{"compound": "La₂Br₄ICl", "space_group": "Amm2", "method": "LDA", "remark": "doubtful: it relaxed to a cell whose proportions differ from the given one's by over 8%", "mixing enthalpy with respect to Cmcm LaBr₂I and Cmcm LaBr₂Cl [meV atom⁻¹]": 9.670, "direction-averaged hole mass mh (harmonic mean) [m_e]": 0.866, "maximum zone-centre vibrational frequency of the computational cell [cm^-1]": 212.6}